Simulation summary

1. LaCsTe₂(101̄4) surface (#166): r²SCAN+rVV10 electron affinity χ from a semilocal functional 2.73 eV, ionisation energy I at the semilocal level 4.62 eV
2. HfNb2C2 (Immm), dilute Cl solute: r2SCAN solution energy of Cl on the C site 1.11 eV, enthalpy of solution of Cl substituting for C at the solubility limit 3.92 eV, ΔV per Cl-for-C substitution 8.1 Å³
3. La₂Pb₂O₇ (#227): r2SCAN D_calc 8.00 g/cm³, signed distance to the hull of all other phases (positive above) -112 meV/atom, cohesive energy per atom 5.36 eV atom⁻¹
4. BaAl2Ti2O8 (C2/c), (001) surface: r2SCAN ionization potential (IP) 6.2 eV